formula, space group, system, functional, remark, result
Ru9NbTaTi, P4mm, -, DFT (PBE), -, density of states within about 0.4 eV of the Fermi level 1.205 states/eV per atom
TiS, R-3m, on the lattice of MnS, r²SCAN+rVV10, -, density of states within about 0.4 eV of the Fermi level 1.051 states/eV per atom
Cu4Ag2PtNi, P4/mmm, -, DFT (PBE), -, density of states within about 0.4 eV of the Fermi level 0.409 states/eV per atom
AlZr3C2 MAX phase, -, -, DFT (LDA), -, density of states within about 0.4 eV of the Fermi level 0.307 states/eV per atom
TiCu3Al8, C222, -, DFT (PBE), -, density of states within about 0.4 eV of the Fermi level 0.408 states/eV per atom
Mn2IrPd, C2/m, -, TPSS, -, density of states within about 0.4 eV of the Fermi level 0.909 states/eV per atom; largest spin moment on one atom 3.223 μB
Ga4Fe2WNbGe4, I-42m, -, DFT (PBEsol), not the ground state, density of states within about 0.4 eV of the Fermi level 0.607 states/eV per atom; spin polarisation near the Fermi level -18.08 %; largest spin moment on one atom 1.738 μB
Sn2CuAu, P-3m1, -, WC, -, density of states within about 0.4 eV of the Fermi level 0.328 states/eV per atom
Al10TiW, P312, uniaxial strain ε = -3% along [0001], DFT (PBEsol), doubtful, density of states within about 0.4 eV of the Fermi level 0.468 states/eV per atom
Ag4CTe6O, P-62m, -, DFT (r2SCAN), -, density of states within about 0.4 eV of the Fermi level 0.468 states/eV per atom
CuCo2Te4, Fd-3m, -, DFT (PBE), -, density of states within about 0.4 eV of the Fermi level 0.434 states/eV per atom
PbSi3Ge4, P3m1, -3% (0001) biaxial strain, revPBE, -, density of states within about 0.4 eV of the Fermi level 0.195 states/eV per atom